Calculated properties

When K$_{2}$Ag$_{2}$SeTe (P4mm) (-1% (001) biaxial strain) is calculated with PET-OMat-S (machine-learned potential), the strain energy E$_{s}$ is 0.761 meV atom⁻¹ and the average of the two in-plane principal stresses (tension taken as positive) is -0.422 GPa.
We ran PBE on YAlN2 (P3m1) and found that its volumetric mass density is 4.133 g/cm³, its mean distance to the closest neighbouring atom is 1.991 Å, its lattice parameter a is 3.485 Å, its lattice parameter c is 5.496 Å and its Y-site bond length averaged over the 4 nearest neighbours is 2.206 Å.
We ran r2SCAN on Rb$_{3}$Bi$_{2}$ (C2/c) and found that its density of states within about 0.2 eV of the Fermi energy is 0.948 states/eV per atom.
When CoPt (Pm-3m) is calculated with PBEsol, the volumetric mass density is 16.04 g/cm³, the mean distance to the closest neighbouring atom is 2.575 Å, the lattice parameter a is 2.974 Å and the Pt-site bond length averaged over the 8 nearest neighbours is 2.575 Å. When CoPt (P4/mmm) is measured, the density is 15.5 g/cm³.
We ran PBEsol on LiNa$_{2}$SbI$_{6}$ (P4/m) (remark: doubtful: the gap is so narrow that the bands may be crossed or inverted) and found that its computed E$_{gap}$ is 0.10 eV.
We ran MACE-MPA-0+D3(BJ) (machine-learned potential) on BiSbTe$_{2}$ (P3m1) (uniaxially strained by +2.4% along [1-100], zero transverse strain) and found that its strain energy E$_{s}$ is 3.177 meV atom⁻¹ and its uniaxial stress σ (positive in tension) is 1.266 GPa.
When InHgO (P4/mmm) is calculated with PBEsol, the C$_{44}$ is -1.04 GPa.
We ran PET-OMAD-S (machine-learned potential) on CdHgSSe (P3m1) and found that its average volume per atom is 26.7 Å^3/atom.
We ran PET-MAD-S 1.6 (machine-learned potential) on Ag$_{3}$In$_{3}$SnSb (Pm) and found that its average volume per atom is 23.8 Å^3/atom.
We ran PBEsol on Ag$_{3}$Cu$_{2}$NiSn$_{2}$ (Pmm2) and found that its average volume per atom is 15.8 Å^3/atom.
When HfSiC$_{2}$ (P-4m2) is calculated with PBE, the average volume per atom is 13.3 Å^3/atom.
When GeSi$_{7}$ (Amm2) is calculated with HSE06@PBE, the computed E$_{gap}$ is 1.05 eV.